Relaxed structures from a DFT study of Ti substituting for Si at the coincidence interface of tetragonal MoSi2(110) with β-Si3N4(0001)

They can include metastable forms and reference structures, such as a clean host or a free molecule. Learned potentials proposed many of the starting structures, and made any amorphous part.

A periodic cell (Mo18N32Si59Ti), relaxed in r2SCAN with the first 23 atoms held:
110
Lattice="6.7653 3.9183 0 -6.7868 3.9183 0 -1.0811 -1.0037 25.6823" pbc="T T T"
Si 0.941 5.972 0.062
Si -1.413 4.756 0.24
Mo -3.772 3.502 0.374
Si 0.759 0.897 0.512
Mo 5.305 3.437 0.501
Si 3.086 4.744 0.546
Mo 0.748 3.453 0.586
N -0.237 2.461 22.421
N 4.633 2.502 22.407
N -4.623 2.764 22.398
Si 1.504 2.248 22.485
Si 3.913 4.116 22.478
Si 1.093 5.274 22.542
N 2.167 3.876 22.606
N -2.298 1.153 23.783
N 2.047 1.276 23.806
Si -4.085 3.576 23.821
Si -1.153 2.476 23.9
N -2.33 3.887 23.904
Si -1.728 5.633 23.895
N 0.05 5.395 23.954
Si -2.576 1.001 25.525
Si 1.743 1.267 25.553
Si -0.384 0.182 2.646
Si -4.887 2.81 2.639
Si -2.643 4.104 2.562
Mo -2.633 1.507 2.73
Mo 1.892 1.483 2.721
Si -0.387 2.795 2.697
Si 4.147 2.784 2.651
Si 1.89 4.104 2.696
Mo -0.378 5.409 2.701
Si 0.77 0.844 4.901
Si 3.017 2.146 4.925
Si -1.504 2.151 4.945
Mo -3.758 3.458 4.933
Mo 5.271 3.455 4.937
Si -1.498 4.766 4.897
Si 3.019 4.771 4.916
Si 0.739 6.06 4.914
Mo 0.753 3.453 4.95
Si -0.377 0.185 7.195
Mo -2.623 1.494 7.171
Mo 1.891 1.501 7.158
Si -4.889 2.806 7.169
Si -0.366 2.808 7.205
Si 4.154 2.81 7.168
Si -2.635 4.104 7.194
Si 1.873 4.109 7.214
Mo -0.377 5.421 7.167
Si 0.76 0.844 9.403
Si 3.032 2.163 9.396
Mo -3.762 3.461 9.37
Mo 0.747 3.474 9.41
Mo 5.26 3.453 9.406
Si -1.502 2.167 9.525
Si -1.469 4.767 9.484
Si 2.998 4.778 9.459
Si 0.751 6.071 9.516
Si -0.39 0.276 11.541
Mo 1.916 1.479 11.505
Mo -2.697 1.468 11.632
Si -2.654 4.078 11.586
Si 1.897 3.992 11.735
Mo -0.352 5.515 11.751
Si 4.123 2.626 11.922
Ti -0.462 2.767 12.284
Si -5.064 3.117 12.259
N 4.783 2.583 13.718
Si 1.6 2.192 13.869
N -4.613 2.671 13.893
N 2.266 3.88 13.914
Si 4.062 4.233 13.858
Si 1.063 5.178 13.908
N -0.106 2.554 14.086
N -2.325 3.896 15.148
Si -1.634 5.524 15.173
N 2.018 1.333 15.327
Si -1.247 2.507 15.335
Si -4.061 3.649 15.255
N 0.103 5.314 15.339
N -2.255 1.065 15.351
Si 1.479 2.244 16.732
N -4.583 2.815 16.709
N 2.189 3.872 16.698
Si 3.954 4.07 16.727
Si 1.135 5.303 16.744
N -2.11 6.371 16.66
N -0.278 2.451 16.781
Si -4.098 3.683 18.144
N -2.338 3.874 18.13
Si -1.627 5.5 18.116
N -2.315 0.995 18.169
N 1.955 1.379 18.169
Si -1.29 2.443 18.181
N 0.139 5.33 18.174
Si 1.464 2.25 19.605
N -0.299 2.427 19.606
N 4.676 2.446 19.563
N -4.615 2.83 19.576
N 2.173 3.873 19.624
Si 3.937 4.061 19.599
Si 1.122 5.303 19.623
N -2.329 1.013 21.019
N 1.965 1.382 21.028
Si -1.29 2.447 21.036
Si -4.106 3.679 21.007
Si -1.636 5.505 21.015
N -2.345 3.877 21.064
N 0.124 5.312 21.063

A periodic cell (Mo18N32Si59Ti), relaxed in r2SCAN with the first 23 atoms held:
110
Lattice="6.7653 3.9183 0 -6.7868 3.9183 0 -1.0811 -1.0037 25.6823" pbc="T T T"
Si 0.941 5.972 0.062
Si -1.413 4.756 0.24
Mo -3.772 3.502 0.374
Si 0.759 0.897 0.512
Mo 5.305 3.437 0.501
Si 3.086 4.744 0.546
Mo 0.748 3.453 0.586
N -0.237 2.461 22.421
N 4.633 2.502 22.407
N -4.623 2.764 22.398
Si 1.504 2.248 22.485
Si 3.913 4.116 22.478
Si 1.093 5.274 22.542
N 2.167 3.876 22.606
N -2.298 1.153 23.783
N 2.047 1.276 23.806
Si -4.085 3.576 23.821
Si -1.153 2.476 23.9
N -2.33 3.887 23.904
Si -1.728 5.633 23.895
N 0.05 5.395 23.954
Si -2.576 1.001 25.525
Si 1.743 1.267 25.553
Si -4.911 2.834 2.65
Si -2.667 4.126 2.569
Si -0.409 0.205 2.65
Mo -2.659 1.529 2.737
Mo 1.867 1.504 2.728
Si -0.413 2.821 2.695
Si 4.124 2.809 2.656
Si 1.863 4.13 2.701
Mo -0.403 5.431 2.715
Si 0.727 0.887 4.902
Si 2.974 2.19 4.934
Mo 5.227 3.498 4.945
Si -1.543 4.809 4.91
Si 2.975 4.818 4.922
Si 0.696 6.103 4.936
Si -1.55 2.195 4.957
Mo -3.802 3.5 4.952
Mo 0.709 3.496 4.96
Si -0.43 0.245 7.183
Mo -2.686 1.558 7.194
Mo 1.828 1.56 7.163
Si -4.94 2.872 7.223
Si -0.44 2.875 7.205
Si 4.1 2.872 7.178
Si -2.7 4.166 7.237
Si 1.812 4.175 7.21
Mo -0.446 5.485 7.189
Si 2.939 2.202 9.347
Si 0.654 0.935 9.402
Mo 5.209 3.534 9.413
Mo 0.667 3.558 9.38
Mo -3.854 3.533 9.454
Si 2.934 4.875 9.482
Si 0.665 6.134 9.507
Si -1.602 2.255 9.568
Si -1.582 4.803 9.635
Si 3.969 2.85 11.438
Mo 1.787 1.637 11.478
Si -0.449 0.384 11.613
Si 1.737 4.117 11.62
Mo -2.743 1.484 11.713
Mo -0.442 5.569 11.815
Si -5.034 3.158 12.044
Si -0.542 2.828 12.303
Ti -2.683 4.486 12.753
N -4.45 2.713 13.756
Si 4.075 4.014 13.81
N -2.004 6.256 13.785
Si 1.586 2.217 13.855
Si 1.2 5.22 13.868
N -0.115 2.495 14.001
N 2.293 3.855 14.002
N -2.282 3.851 15.039
Si -4.052 3.628 15.24
N -2.189 0.931 15.287
N 2.027 1.301 15.309
Si -1.21 2.39 15.266
N 0.223 5.32 15.319
Si -1.51 5.48 15.251
Si 1.51 2.206 16.723
N -0.258 2.412 16.733
N -4.518 2.776 16.691
N 2.243 3.819 16.733
Si 4.006 4.01 16.71
Si 1.209 5.253 16.748
N -2.05 6.311 16.693
N -2.277 0.959 18.145
Si -4.06 3.658 18.14
N -2.299 3.844 18.104
Si -1.576 5.463 18.144
N 1.974 1.342 18.163
Si -1.257 2.407 18.153
N 0.189 5.295 18.167
Si 1.486 2.228 19.6
N -0.278 2.41 19.588
N -4.583 2.808 19.571
N 2.202 3.849 19.626
Si 3.965 4.041 19.59
Si 1.155 5.279 19.629
N -2.082 6.343 19.565
N -2.315 1.002 21.008
N 1.973 1.37 21.028
Si -1.275 2.437 21.026
Si -4.094 3.669 21.009
Si -1.624 5.496 21.026
N -2.332 3.868 21.053
N 0.138 5.302 21.056

A periodic cell (Mo18N32Si59Ti), relaxed in r2SCAN with the first 23 atoms held:
110
Lattice="6.7653 3.9183 0 -6.7868 3.9183 0 -1.0811 -1.0037 25.6823" pbc="T T T"
Si 0.941 5.972 0.062
Si -1.413 4.756 0.24
Mo -3.772 3.502 0.374
Si 0.759 0.897 0.512
Mo 5.305 3.437 0.501
Si 3.086 4.744 0.546
Mo 0.748 3.453 0.586
N -0.237 2.461 22.421
N 4.633 2.502 22.407
N -4.623 2.764 22.398
Si 1.504 2.248 22.485
Si 3.913 4.116 22.478
Si 1.093 5.274 22.542
N 2.167 3.876 22.606
N -2.298 1.153 23.783
N 2.047 1.276 23.806
Si -4.085 3.576 23.821
Si -1.153 2.476 23.9
N -2.33 3.887 23.904
Si -1.728 5.633 23.895
N 0.05 5.395 23.954
Si -2.576 1.001 25.525
Si 1.743 1.267 25.553
Si -0.386 0.186 2.642
Si -4.89 2.814 2.631
Si 4.144 2.787 2.645
Si -2.645 4.109 2.555
Mo -2.635 1.512 2.72
Mo 1.889 1.487 2.713
Si -0.392 2.797 2.686
Si 1.889 4.108 2.69
Mo -0.381 5.413 2.689
Si 0.765 0.851 4.891
Si -1.51 2.155 4.931
Si 3.013 2.153 4.913
Mo -3.764 3.465 4.919
Mo 0.749 3.459 4.934
Mo 5.266 3.46 4.921
Si -1.504 4.771 4.882
Si 3.014 4.777 4.902
Si 0.734 6.067 4.9
Mo 1.89 1.509 7.141
Mo -0.389 5.43 7.145
Si -0.382 0.191 7.176
Mo -2.633 1.503 7.152
Si -4.893 2.811 7.153
Si -0.377 2.816 7.164
Si 4.144 2.818 7.16
Si -2.647 4.117 7.183
Si 1.87 4.118 7.19
Mo 0.733 3.482 9.344
Si 0.752 0.853 9.372
Si 3.022 2.185 9.424
Mo -3.773 3.464 9.362
Mo 5.273 3.474 9.379
Si -1.519 2.167 9.461
Si -1.499 4.791 9.463
Si 3.006 4.792 9.467
Si 0.746 6.07 9.467
Si -0.445 0.362 11.53
Mo 1.851 1.496 11.498
Si -2.628 4.035 11.55
Si 1.865 3.982 11.614
Mo -2.729 1.506 11.662
Mo -0.277 5.395 11.688
Ti 4.223 2.671 11.985
Si -5.121 3.107 12.241
Si -0.465 2.793 12.279
Si 1.545 2.187 13.879
N 4.645 2.553 13.887
N -4.571 2.657 13.857
Si 1.067 5.18 13.907
N -0.186 2.492 13.993
N 2.192 3.852 14.03
Si 3.934 4.193 13.963
Si -4.067 3.645 15.25
N -2.333 3.894 15.173
N 1.976 1.312 15.327
Si -1.262 2.501 15.31
N 0.093 5.328 15.336
Si -1.658 5.527 15.251
N -2.294 1.075 15.382
Si 1.473 2.231 16.737
N -4.588 2.804 16.706
N 2.181 3.861 16.743
Si 1.128 5.293 16.749
N -2.121 6.369 16.725
N -0.284 2.447 16.755
Si 3.942 4.066 16.765
Si -4.1 3.673 18.143
N -2.34 3.87 18.142
N -2.313 0.998 18.189
N 1.948 1.366 18.172
Si -1.287 2.444 18.172
N 0.137 5.321 18.184
Si -1.628 5.494 18.153
Si 1.467 2.245 19.606
N -0.296 2.429 19.6
N 4.676 2.445 19.587
N -4.614 2.823 19.579
N 2.178 3.867 19.639
Si 3.94 4.06 19.613
Si 1.126 5.295 19.628
N -2.326 1.015 21.026
N 1.964 1.378 21.03
Si -1.287 2.447 21.033
Si -4.106 3.677 21.007
Si -1.634 5.5 21.026
N -2.344 3.875 21.068
N 0.125 5.307 21.067

A periodic cell (Mo18N32Si59Ti), relaxed in r2SCAN with the first 23 atoms held:
110
Lattice="6.7653 3.9183 0 -6.7868 3.9183 0 -1.0811 -1.0037 25.6823" pbc="T T T"
Si 0.941 5.972 0.062
Si -1.413 4.756 0.24
Mo -3.772 3.502 0.374
Si 0.759 0.897 0.512
Mo 5.305 3.437 0.501
Si 3.086 4.744 0.546
Mo 0.748 3.453 0.586
N -0.237 2.461 22.421
N 4.633 2.502 22.407
N -4.623 2.764 22.398
Si 1.504 2.248 22.485
Si 3.913 4.116 22.478
Si 1.093 5.274 22.542
N 2.167 3.876 22.606
N -2.298 1.153 23.783
N 2.047 1.276 23.806
Si -4.085 3.576 23.821
Si -1.153 2.476 23.9
N -2.33 3.887 23.904
Si -1.728 5.633 23.895
N 0.05 5.395 23.954
Si -2.576 1.001 25.525
Si 1.743 1.267 25.553
Si -0.366 0.158 2.643
Si -4.869 2.788 2.636
Si 4.166 2.759 2.647
Si -2.626 4.083 2.558
Mo -2.615 1.486 2.721
Mo 1.909 1.461 2.717
Si -0.369 2.771 2.69
Si 1.909 4.08 2.691
Mo -0.36 5.388 2.696
Si 0.805 0.8 4.897
Si -1.471 2.109 4.931
Si 3.051 2.103 4.919
Mo -3.725 3.415 4.928
Mo 0.787 3.412 4.939
Mo 5.303 3.413 4.931
Si -1.466 4.726 4.893
Si 3.05 4.727 4.897
Si 0.772 6.021 4.906
Si -0.326 0.124 7.191
Mo -2.582 1.431 7.152
Mo 1.941 1.436 7.153
Si -4.845 2.741 7.173
Si -0.315 2.754 7.174
Si 4.196 2.752 7.17
Si -2.591 4.05 7.186
Si 1.916 4.05 7.193
Mo -0.335 5.367 7.159
Si 0.82 0.765 9.415
Si -1.418 2.085 9.384
Si 3.071 2.096 9.429
Mo -3.687 3.381 9.369
Mo 0.787 3.388 9.359
Mo 5.332 3.386 9.397
Si 3.065 4.701 9.417
Si -1.434 4.7 9.478
Si 0.801 5.973 9.563
Mo -2.545 1.389 11.53
Mo 1.954 1.394 11.524
Si -0.261 0.148 11.597
Si -2.588 3.974 11.598
Ti 1.952 4.078 11.832
Mo -0.39 5.398 11.756
Si 4.169 2.544 11.986
Si -0.402 2.646 12.216
Si -4.738 2.93 12.273
N 4.727 2.568 13.764
Si 3.991 4.239 13.826
Si 1.533 2.205 13.885
N 2.193 3.894 13.93
N -0.197 2.496 13.97
N -4.794 2.763 14.017
Si 1.025 5.237 14
N -2.393 3.898 15.143
Si -1.701 5.521 15.207
N -2.325 1.077 15.323
Si -1.301 2.509 15.278
Si -4.14 3.686 15.295
N 1.987 1.39 15.35
N 0.027 5.267 15.391
Si 1.439 2.279 16.744
N -0.323 2.461 16.736
N 4.633 2.47 16.681
N -4.646 2.844 16.746
N 2.148 3.903 16.726
Si 3.911 4.091 16.721
Si 1.09 5.319 16.778
N -2.372 3.892 18.132
Si -1.662 5.516 18.13
N -2.34 1.011 18.163
N 1.923 1.403 18.175
Si -1.318 2.461 18.159
Si -4.134 3.705 18.161
N 0.101 5.34 18.203
Si 1.444 2.267 19.609
N -0.32 2.443 19.591
N 4.653 2.46 19.576
N -4.637 2.844 19.589
N 2.156 3.889 19.636
Si 3.92 4.077 19.598
Si 1.103 5.316 19.636
N -2.336 1.02 21.02
N 1.954 1.39 21.027
Si -1.297 2.454 21.032
Si -4.115 3.688 21.011
Si -1.646 5.51 21.016
N -2.354 3.884 21.067
N 0.112 5.316 21.075

A periodic cell (Mo18N32Si59Ti), relaxed in r2SCAN with the first 23 atoms held:
110
Lattice="6.7653 3.9183 0 -6.7868 3.9183 0 -1.0811 -1.0037 25.6823" pbc="T T T"
Si 0.941 5.972 0.062
Si -1.413 4.756 0.24
Mo -3.772 3.502 0.374
Si 0.759 0.897 0.512
Mo 5.305 3.437 0.501
Si 3.086 4.744 0.546
Mo 0.748 3.453 0.586
N -0.237 2.461 22.421
N 4.633 2.502 22.407
N -4.623 2.764 22.398
Si 1.504 2.248 22.485
Si 3.913 4.116 22.478
Si 1.093 5.274 22.542
N 2.167 3.876 22.606
N -2.298 1.153 23.783
N 2.047 1.276 23.806
Si -4.085 3.576 23.821
Si -1.153 2.476 23.9
N -2.33 3.887 23.904
Si -1.728 5.633 23.895
N 0.05 5.395 23.954
Si -2.576 1.001 25.525
Si 1.743 1.267 25.553
Si -0.369 0.166 2.643
Si -4.872 2.795 2.638
Si 4.162 2.767 2.648
Si -2.629 4.09 2.558
Mo -2.617 1.493 2.723
Mo 1.906 1.469 2.716
Si -0.373 2.778 2.693
Si 1.906 4.088 2.692
Mo -0.363 5.395 2.696
Si 0.798 0.814 4.896
Si -1.478 2.122 4.938
Si 3.045 2.116 4.921
Mo -3.732 3.429 4.923
Mo 0.78 3.425 4.943
Mo 5.297 3.425 4.929
Si -1.471 4.738 4.893
Si 3.045 4.74 4.907
Si 0.767 6.033 4.907
Mo 1.928 1.456 7.147
Si -0.335 0.141 7.19
Mo -2.587 1.451 7.159
Si -4.851 2.761 7.175
Si -0.323 2.765 7.184
Si 4.188 2.772 7.166
Si -2.6 4.065 7.181
Si 1.912 4.069 7.205
Mo -0.339 5.38 7.152
Si 0.808 0.783 9.412
Si -1.44 2.106 9.438
Si 3.07 2.111 9.4
Mo -3.703 3.411 9.366
Mo 0.797 3.418 9.376
Mo 5.312 3.396 9.389
Si -1.422 4.717 9.444
Si 3.036 4.72 9.466
Si 0.795 6.015 9.57
Mo 1.929 1.45 11.524
Si -2.542 3.999 11.549
Si -0.339 0.203 11.579
Mo -2.58 1.374 11.572
Si 1.938 3.984 11.847
Mo -0.376 5.391 11.753
Si 4.16 2.604 11.926
Ti -4.826 2.887 12.118
Si -0.428 2.651 12.235
N 4.708 2.539 13.747
Si 4.011 4.202 13.841
Si 1.529 2.163 13.883
N 2.188 3.865 13.879
N -0.192 2.499 13.979
N -4.676 2.71 13.993
Si 1.043 5.234 13.967
N -2.369 3.886 15.163
Si -1.687 5.509 15.196
N -2.308 1.055 15.326
Si -1.289 2.497 15.286
Si -4.109 3.662 15.297
N 1.982 1.353 15.351
N 0.051 5.296 15.368
Si 1.447 2.258 16.741
N -0.313 2.45 16.741
N 4.641 2.455 16.675
N 2.156 3.887 16.7
Si 3.921 4.075 16.722
N -4.625 2.829 16.751
Si 1.103 5.314 16.765
N -2.362 3.883 18.137
Si -1.652 5.506 18.127
N -2.335 1.001 18.161
N 1.932 1.394 18.176
Si -1.312 2.451 18.161
Si -4.123 3.696 18.165
N 0.111 5.331 18.192
Si 1.449 2.261 19.608
N -0.315 2.436 19.593
N 4.66 2.454 19.572
N -4.632 2.838 19.592
N 2.16 3.883 19.629
Si 3.925 4.07 19.598
Si 1.108 5.31 19.632
N -2.334 1.017 21.018
N 1.958 1.388 21.028
Si -1.295 2.451 21.032
Si -4.113 3.685 21.012
Si -1.643 5.507 21.017
N -2.352 3.881 21.067
N 0.115 5.313 21.071

A periodic cell (Mo18N32Si59Ti), relaxed in r2SCAN with the first 23 atoms held:
110
Lattice="6.7653 3.9183 0 -6.7868 3.9183 0 -1.0811 -1.0037 25.6823" pbc="T T T"
Si 0.941 5.972 0.062
Si -1.413 4.756 0.24
Mo -3.772 3.502 0.374
Si 0.759 0.897 0.512
Mo 5.305 3.437 0.501
Si 3.086 4.744 0.546
Mo 0.748 3.453 0.586
N -0.237 2.461 22.421
N 4.633 2.502 22.407
N -4.623 2.764 22.398
Si 1.504 2.248 22.485
Si 3.913 4.116 22.478
Si 1.093 5.274 22.542
N 2.167 3.876 22.606
N -2.298 1.153 23.783
N 2.047 1.276 23.806
Si -4.085 3.576 23.821
Si -1.153 2.476 23.9
N -2.33 3.887 23.904
Si -1.728 5.633 23.895
N 0.05 5.395 23.954
Si -2.576 1.001 25.525
Si 1.743 1.267 25.553
Si -2.656 4.113 2.574
Si -0.398 0.191 2.657
Mo -2.648 1.515 2.744
Mo 1.877 1.491 2.738
Si -4.899 2.82 2.654
Si -0.399 2.806 2.705
Si 4.137 2.796 2.666
Si 1.876 4.113 2.706
Mo -0.392 5.418 2.721
Si 0.747 0.862 4.922
Si -1.521 4.785 4.921
Si 2.998 4.79 4.935
Si 0.717 6.078 4.939
Si -1.528 2.169 4.966
Si 2.994 2.165 4.953
Mo -3.781 3.475 4.958
Mo 0.731 3.471 4.973
Mo 5.248 3.473 4.965
Si -0.405 0.21 7.235
Mo -2.657 1.524 7.209
Mo 1.856 1.521 7.19
Si -4.922 2.837 7.213
Si -0.399 2.827 7.22
Si 4.133 2.843 7.219
Si -2.674 4.133 7.22
Si 1.843 4.134 7.232
Mo -0.411 5.448 7.202
Si 2.985 2.2 9.389
Mo -3.8 3.501 9.434
Mo 0.712 3.501 9.415
Si 0.682 0.855 9.507
Mo 5.222 3.49 9.481
Si -1.509 4.777 9.488
Si 2.969 4.829 9.495
Si -1.537 2.16 9.561
Si 0.692 6.107 9.587
Mo 1.869 1.539 11.521
Si -2.66 4.146 11.616
Mo -2.786 1.572 11.72
Si 4.107 2.748 11.699
Si 1.84 4.046 11.656
Mo -0.386 5.435 11.792
Si -5.058 3.064 12.082
Si -0.485 2.914 12.185
Ti -0.51 0.415 12.565
N 4.951 2.707 13.735
Si 1.555 2.159 13.846
N -4.481 2.627 13.775
N -0.223 2.261 13.915
Si 3.916 4.183 13.898
Si 1.112 5.202 13.873
N 2.184 3.822 14.011
N -2.278 3.915 15.089
Si -4.019 3.631 15.19
Si -1.567 5.552 15.165
N 2.017 1.301 15.298
Si -1.276 2.461 15.277
N 0.158 5.314 15.314
N -2.339 1.067 15.358
Si 1.491 2.214 16.713
N -0.275 2.424 16.71
N -4.549 2.801 16.666
N 2.198 3.84 16.733
Si 3.952 4.054 16.742
Si 1.171 5.285 16.734
N -2.08 6.368 16.653
Si -1.273 2.434 18.146
Si -4.081 3.668 18.118
N -2.319 3.866 18.1
Si -1.604 5.491 18.109
N -2.298 0.987 18.166
N 1.958 1.358 18.154
N 0.161 5.322 18.157
Si 1.476 2.24 19.594
N -0.288 2.425 19.581
N 4.689 2.438 19.554
N -4.598 2.821 19.56
N 2.188 3.863 19.625
Si 3.952 4.055 19.599
Si 1.137 5.294 19.618
N -2.319 1.009 21.015
N 1.966 1.376 21.023
Si -1.28 2.445 21.024
Si -4.102 3.673 21.001
Si -1.631 5.502 21.014
N -2.339 3.873 21.051
N 0.131 5.31 21.055

A slab (Mo18N32Si59Ti), relaxed in r2SCAN with the first 23 atoms held:
110
Lattice="6.7653 3.9183 0 -6.7868 3.9183 0 0 0 36.77" pbc="T T F"
N -0.237 2.461 15.292
N -4.623 2.764 15.269
Si 3.913 4.116 15.349
N -2.154 6.42 15.278
Si 1.504 2.248 15.356
Si 1.093 5.274 15.412
N 2.167 3.876 15.477
N 2.047 1.276 16.677
Si -4.085 3.576 16.692
N 4.467 5.071 16.654
Si -1.153 2.476 16.771
N -2.33 3.887 16.775
N 0.05 5.395 16.824
Si -1.728 5.633 16.766
Si 1.743 1.267 18.424
Si 4.189 4.919 18.395
Si -0.14 4.968 18.615
Si -2.494 3.752 18.793
Mo 1.912 6.416 18.927
Mo -0.333 2.449 19.139
Si 2.005 3.74 19.099
Si 6.443 3.812 19.066
Mo -2.563 6.351 19.054
N 2.17 3.867 6.499
N -0.301 2.463 6.699
N -4.591 2.795 6.699
N -2.159 6.349 6.703
Si 1.283 2.417 6.936
Si 3.869 3.822 6.936
Si 1.355 5.358 6.942
Si -1.312 2.446 8.046
Si -4.104 3.682 8.044
Si -1.638 5.48 8.048
N 1.977 1.417 8.138
N -2.352 3.869 8.073
N 4.381 4.925 8.138
N 0.143 5.256 8.146
N 2.169 3.867 9.544
Si 1.425 2.241 9.604
N -0.336 2.396 9.563
N -4.633 2.862 9.563
Si 3.951 4.034 9.604
Si 1.13 5.325 9.615
N -2.08 6.353 9.566
N 1.94 1.387 11.025
Si -1.308 2.441 11.002
Si -4.11 3.687 10.998
N -2.352 3.871 11.017
N 4.431 4.91 11.022
N 0.136 5.306 11.041
Si -1.631 5.486 11.004
N -0.31 2.424 12.444
N -4.625 2.834 12.44
N -2.109 6.364 12.444
Si 1.454 2.251 12.467
N 2.172 3.871 12.489
Si 3.936 4.058 12.466
Si 1.123 5.301 12.49
N 1.958 1.383 13.893
Si -1.289 2.448 13.892
Si -4.109 3.679 13.872
N -2.347 3.876 13.938
N 4.435 4.931 13.885
N 0.124 5.307 13.933
Si -1.637 5.502 13.889
Si -3.726 3.095 21.124
Si 5.299 3.089 21.208
Si -3.717 5.695 21.212
Si 0.8 5.722 21.202
Mo 0.809 0.473 21.289
Si -1.465 1.788 21.254
Si 0.807 3.095 21.255
Mo -1.46 4.401 21.271
Mo 3.05 4.417 21.293
Si 1.936 1.135 23.498
Mo -0.324 2.441 23.522
Mo 4.19 2.445 23.519
Si -2.576 3.757 23.461
Si 1.942 3.758 23.472
Si 6.461 3.753 23.473
Si -0.341 5.05 23.479
Si 4.181 5.055 23.507
Mo 1.928 6.364 23.511
Mo 0.814 0.487 25.762
Si -1.438 1.798 25.76
Si 3.073 1.79 25.758
Si -3.717 3.095 25.751
Si 0.801 3.095 25.759
Si 5.319 3.092 25.759
Mo -1.453 4.404 25.758
Mo 3.056 4.4 25.76
Si 0.801 5.713 25.75
Mo -0.336 2.436 28.006
Mo 4.204 2.443 27.991
Si 6.462 3.744 28.03
Si -2.583 3.761 28.028
Si 1.968 3.77 28.025
Si 4.192 5.058 28.028
Mo 1.93 6.368 27.988
Si 1.93 1.147 28.075
Si -0.325 5.041 28.074
Si -3.721 3.095 30.242
Si 5.319 3.084 30.243
Mo -5.968 4.338 30.208
Mo -1.509 4.439 30.207
Mo 3.118 4.435 30.184
Si -1.402 1.82 30.356
Si 3.102 1.825 30.352
Ti 0.832 3.11 30.358
Si 0.847 5.72 30.352

A slab (Mo18N32Si59Ti), relaxed in r2SCAN with the first 23 atoms held:
110
Lattice="6.7653 3.9183 0 -6.7868 3.9183 0 0 0 36.77" pbc="T T F"
N -0.237 2.461 15.292
N -4.623 2.764 15.269
Si 3.913 4.116 15.349
N -2.154 6.42 15.278
Si 1.504 2.248 15.356
Si 1.093 5.274 15.412
N 2.167 3.876 15.477
N 2.047 1.276 16.677
Si -4.085 3.576 16.692
N 4.467 5.071 16.654
Si -1.153 2.476 16.771
N -2.33 3.887 16.775
N 0.05 5.395 16.824
Si -1.728 5.633 16.766
Si 1.743 1.267 18.424
Si 4.189 4.919 18.395
Si -0.14 4.968 18.615
Si -2.494 3.752 18.793
Mo 1.912 6.416 18.927
Mo -0.333 2.449 19.139
Si 2.005 3.74 19.099
Si 6.443 3.812 19.066
Mo -2.563 6.351 19.054
Ti 0.245 7.668 6.228
N 2.136 3.788 6.514
Si 1.41 2.073 6.614
Si 1.008 5.239 6.614
N -0.301 1.889 6.775
N -1.787 6.698 6.781
N -4.959 2.897 6.859
Si 3.762 3.866 7.024
N -2.333 3.87 7.923
Si -1.321 2.383 8.058
Si -4.086 3.704 8.12
Si -1.586 5.504 8.058
N 2.069 1.432 8.168
N 4.217 5.013 8.199
N 0.121 5.145 8.174
N -0.34 2.373 9.543
Si 1.438 2.239 9.574
N -4.629 2.845 9.572
N 2.16 3.852 9.585
Si 3.904 4.048 9.646
Si 1.127 5.29 9.581
N -2.084 6.369 9.552
N 1.928 1.383 11.021
Si -1.305 2.441 10.997
Si -4.122 3.688 11.006
N -2.354 3.873 10.975
N 4.432 4.913 11.042
N 0.14 5.311 11.032
Si -1.623 5.491 10.998
N -0.311 2.432 12.438
N -4.622 2.832 12.443
N -2.109 6.361 12.439
Si 1.454 2.25 12.462
N 2.173 3.87 12.496
Si 3.935 4.057 12.479
Si 1.121 5.3 12.485
N 1.956 1.383 13.89
Si -1.287 2.45 13.892
Si -4.111 3.68 13.874
N -2.348 3.877 13.928
N 4.439 4.931 13.889
N 0.124 5.308 13.93
Si -1.635 5.503 13.889
Si -3.727 3.095 21.126
Si 5.298 3.089 21.209
Si -3.718 5.695 21.212
Si 0.799 5.722 21.202
Mo 0.808 0.474 21.288
Si -1.467 1.788 21.255
Si 0.806 3.095 21.255
Mo -1.46 4.4 21.27
Mo 3.049 4.417 21.292
Si 1.935 1.135 23.501
Mo -0.327 2.44 23.522
Mo 4.189 2.445 23.516
Si -2.577 3.757 23.458
Si 1.941 3.758 23.473
Si 6.459 3.754 23.471
Si -0.343 5.051 23.481
Si 4.18 5.055 23.513
Mo 1.927 6.364 23.508
Si -3.719 3.098 25.746
Mo -1.461 4.41 25.749
Mo 0.814 0.479 25.752
Si -1.444 1.796 25.78
Si 3.07 1.795 25.766
Si 0.798 3.096 25.754
Si 5.32 3.092 25.755
Mo 3.052 4.399 25.761
Si 0.801 5.711 25.758
Mo -0.355 2.427 27.953
Si 1.923 3.746 28.049
Si -2.568 3.752 28.043
Si 6.459 3.766 28.044
Si 4.154 5.039 28.036
Mo -2.575 6.349 27.997
Mo 1.921 6.386 27.994
Si 1.92 1.17 28.057
Si -0.314 5.025 28.055
Mo 0.835 0.558 30.195
Si -1.494 1.769 30.214
Mo -1.384 4.39 30.197
Mo 3.008 4.376 30.184
Si -3.717 3.09 30.252
Si 5.312 3.101 30.254
Si -3.608 5.658 30.288
Si 0.806 5.834 30.282
